At the transition-state theory on r²SCAN+rVV10 level, the reaction O-GaMe2* + H → O-GaMe(CH2)* + H2 (hydrogen abstraction by a radical; following O-H* + GaMe3 → O-GaMe2* + CH4; the grafted Ga is bonded to one O and one OH of the surface) on (101)-oriented alpha-cristobalite SiO2 with a silanol number of 4.9 OH/nm2 (all single silanols) (slab area 1.63 nm² per cell) (remark: not checked against measurements) shows a log_10 r for barrier crossing from the gas phase (r in s⁻¹ per unoccupied site, p = 1 Torr, T = 100 °C) of 3.5, a log_10 r for barrier crossing from the gas phase (r in s⁻¹ per unoccupied site, p = 1 Torr, T = 200 °C) of 3.9, a log_10 r for barrier crossing from the gas phase (r in s⁻¹ per unoccupied site, p = 1 Torr, T = 300 °C) of 4.1 and a log_10 r for barrier crossing from the gas phase (r in s⁻¹ per unoccupied site, p = 1 Torr, T = 400 °C) of 4.3. At the transition-state theory on r²SCAN+rVV10 level, the etch step (*Si)3Si• + CH3Cl(g) → (*Si)3SiCl + CH3(g) (the dangling bond taking Cl from CH3Cl) on Si(111), with one H on each top Si atom (1.15 nm² cell) (remark: this method missed its lab check on barriers; semilocal DFT tends to lower or remove radicals' barriers) shows a common logarithm of the rate in s⁻¹ per empty site for crossing the barrier from the gas at 1 Torr and 25 °C of 2.6, a common logarithm of the rate in s⁻¹ per empty site for crossing the barrier from the gas at 1 Torr and 250 °C of 3.0, a common logarithm of the rate in s⁻¹ per empty site for crossing the barrier from the gas at 1 Torr and 600 °C of 3.5, a log base 10 of the per-second reaction rate constant of the adsorbed species at 25 °C of 8.9 and a log base 10 of the per-second reaction rate constant of the adsorbed species at 250 °C of 10.4.